Calculated properties

At the PET-MAD-S 1.6 (machine-learned potential) level, ordered Ba$_{0.8}$Ca$_{0.2}$Se (space group No. 166) (shear strain of +3.38% between the [0001] and [1$\bar{1}$00] directions) shows a strain-induced change in total energy of 4.047 meV per atom and a shear stress τ of 1.126 GPa.
According to DFT-PBEsol, InGa$_{3}$P$_{3}$Sb (space group No. 160) ((0001) in-plane biaxial strain of +0.5%) has a strain-induced change in total energy of 0.534 meV per atom and an average in-plane stress (tensile positive) of 0.724 GPa.
According to DFT-r2SCAN, CsH$_{2}$N (space group No. 8) ((100) in-plane biaxial strain of +2%) has a strain-induced change in total energy of 0.962 meV per atom and an average in-plane stress (tensile positive) of 0.400 GPa.
At the rSCAN level, Hf$_{2}$S (space group No. 194) ((0001) in-plane biaxial strain of -0.75%) shows a strain-induced change in total energy of 2.148 meV per atom and an average in-plane stress (tensile positive) of -1.877 GPa.
According to r2SCAN-L, 2H-SiC ((11$\bar{2}$0) in-plane biaxial strain of +2.4%) has a strain-induced change in total energy of 19.64 meV per atom and an average in-plane stress (tensile positive) of 12.51 GPa.
At the DFT-r2SCAN level, LuInSe$_{2}$ (space group No. 160) ((0001) in-plane biaxial strain of -1%) shows a strain-induced change in total energy of 1.486 meV per atom and an average in-plane stress (tensile positive) of -0.871 GPa.
According to r2SCAN+D3(BJ), Sr$_{2}$H$_{4}$SeS$_{3}$ (space group No. 8) (-3% uniaxial deformation along [001], cell otherwise fixed) has a strain-induced change in total energy of 2.252 meV per atom and a σ (uniaxial, tension positive) of -1.090 GPa.
At the Hartree-Fock level, chalcopyrite ZnGeAs$_{2}$ (space group No. 122) ((001) in-plane biaxial strain of +2.4%) shows a strain-induced change in total energy of 9.951 meV per atom and an average in-plane stress (tensile positive) of 2.811 GPa.
At the DFT-r2SCAN level, InAlO$_{3}$ (space group No. 160) ((11$\bar{2}$0)-plane biaxial strain: -3.6%, cell clamped out of plane) shows a strain-induced change in total energy of 46.31 meV per atom and an average in-plane stress (tensile positive) of -19.82 GPa.
At the PET-MAD-S 1.6 (machine-learned potential) level, LaPtSn (space group No. 187) ((11$\bar{2}$0) in-plane biaxial strain of -3.6%) shows a strain-induced change in total energy of 15.15 meV per atom and an average in-plane stress (tensile positive) of -3.243 GPa.
According to r2SCAN+D3(BJ), beta-cristobalite SiO2 (space group I-42d) (+1.5% biaxial strain in the (110) plane) has a strain-induced change in total energy of 1.856 meV per atom and an average in-plane stress (tensile positive) of 1.362 GPa.
According to MACE-MPA-0 (machine-learned potential), Sn3SiGe4 (space group Amm2) (+1% biaxial strain in the (100) plane) has a strain-induced change in total energy of 1.437 meV per atom and an average in-plane stress (tensile positive) of 0.840 GPa.
According to BLYP, HfSiC$_{2}$ (space group No. 26) ((001)-plane biaxial strain: -3.6%, cell clamped out of plane) has a strain-induced change in total energy of 46.10 meV per atom and an average in-plane stress (tensile positive) of -16.50 GPa.
According to DFT-PBEsol, Ca$_{4}$Si$_{2}$Se$_{7}$S (space group No. 6) ((100) in-plane biaxial strain of +0.8%) has a strain-induced change in total energy of 0.622 meV per atom and an average in-plane stress (tensile positive) of 0.500 GPa.
According to DFT-PBEsol, GaAl2P2As (space group I-4m2) (+3% biaxial strain in the (001) plane) has a strain-induced change in total energy of 13.77 meV per atom and an average in-plane stress (tensile positive) of 3.380 GPa.
At the PET-MAD-S 1.6+D3(BJ) (machine-learned potential) level, K$_{4}$SiGeP$_{4}$ (space group No. 23) (-1% [001] uniaxial strain) shows a strain-induced change in total energy of 0.383 meV per atom and a σ (uniaxial, tension positive) of -0.475 GPa.